First-principles data

ωB97M-V//ωB97X-D3(BJ) gives the dissociation of rearranged MoO₂HCl⁺ into MoO₂H and Cl⁺ in the gas phase (remark: not checked against measurements) a D(0 K) of 8.67 eV.

ωB97M-V//ωB97X-D3(BJ) predicts that the breakup of free CuCl(OH₂)⁺ into the H₂O⁺ fragment ion and its neutral partner CuCl (remark: not checked against measurements; the double hybrid and the other functionals disagree) has a D(0 K) of 4.59 eV.